Calculated properties

intermediate formed when NbF5 undergoes gas-phase ligand exchange with AlI3 to yield NbF4I and AlFI2, spin singlet, original and newly formed bonds coexisting by r2SCAN-D4//ωB97X-D3(BJ) (remark: not checked against measurements) -> enthalpy at 298 K relative to the separated reactants -98.2 kJ/mol
product complex for the gas-phase ligand-exchange reaction Ga(C2H5)3 + SiH2Cl2 → Ga(C2H5)2Cl + SiH2ClCH2CH3, S = 0 by PBE0-D3(BJ)//ωB97X-D3(BJ) (remark: not checked against measurements) -> enthalpy at 298 K relative to the separated reactants -111.7 kJ/mol
the reactant complex of the gas-phase abstraction WO2Cl2 + SiH3 → WO2Cl + SiH3Cl, doublet by PBE0-D3(BJ)//ωB97X-D3(BJ) (remark: not checked against measurements; strong spin-orbit coupling is left out) -> enthalpy at 298 K relative to the separated reactants -30.3 kJ/mol
intermediate of the gas-phase ligand exchange Ir(acac)(CO)2 + Si2H6 → IrH(CO)2 + CH3C(O)CHC(CH3)OSiH2SiH3, singlet, whose only reacting bonds are the old Ir-O and the new Ir-H; acac: acetylacetonate by r2SCAN-D4//ωB97X-D3(BJ) (remark: not checked against measurements) -> enthalpy at 298 K relative to the separated reactants -39.8 kJ/mol
intermediate of the gas-phase ligand exchange Pt(CH3)3Cp + AlH3 → PtH(CH3)2Cp + AlH2(CH3), spin singlet, original and newly formed bonds coexisting by PW6B95-D3(BJ)//ωB97X-D3(BJ) (remark: not checked against measurements; a run didn't converge) -> enthalpy at 298 K relative to the separated reactants -24.6 kJ/mol
intermediate of the gas-phase ligand exchange Ti(N(CH3)2)4 + AlH3 → TiH(N(CH3)2)3 + AlH2(N(CH3)2), spin singlet, original and newly formed bonds coexisting by r2SCAN-D4//ωB97X-D3(BJ) (remark: not checked against measurements) -> enthalpy at 298 K relative to the separated reactants -142.7 kJ/mol
product complex of the gas-phase reaction Hf(N(CH3)2)4 + Si(NH2)4 → Hf(NHSi(NH2)3)(N(CH3)2)3 + HN(CH3)2, singlet; second reactant: a molecular model of an amino group; surface modeled: silicon nitride by PW6B95-D3(BJ)//ωB97X-D3(BJ) (remark: not checked against measurements) -> enthalpy at 298 K relative to the separated reactants -108.6 kJ/mol
pre-reactive complex in the gas-phase insertion reaction of NbBr5 with SiH2 to give Nb(SiH2Br)Br4, S = 0 by PW6B95-D3(BJ)//ωB97X-D3(BJ) (remark: not checked against measurements) -> enthalpy at 298 K relative to the separated reactants -135.6 kJ/mol